DFT results

Fe<sub>8</sub>InNb<sub>3</sub> [P3m1] was studied in DFT (r2SCAN), where its G equals 82.6 GPa, its Young modulus equals 210 GPa, its transverse contraction ratio equals 0.27, its crystal density equals 8.41 g/cm^3, its bulk modulus of elasticity equals 152 GPa and its elastic anisotropy index Aᵁ equals 0.14.